1. gaseous GeF4(SMe2), name: (dimethyl sulfide)tetrafluorogermanium: binary-encounter-Bethe (BEB) theory on Hartree-Fock orbitals with an ωB97M-V threshold (remark: not checked against measurements) electron-impact ionization rate coefficient (Maxwellian electrons, kT = 2 eV) 1.1e-16 m³/s, electron-impact ionization rate coefficient (Maxwellian electrons, kT = 3 eV) 1.2e-15 m³/s, electron-impact ionization rate coefficient (Maxwellian electrons, kT = 5 eV) 1e-14 m³/s, electron-impact ionization rate coefficient (Maxwellian electrons, kT = 10 eV) 6.9e-14 m³/s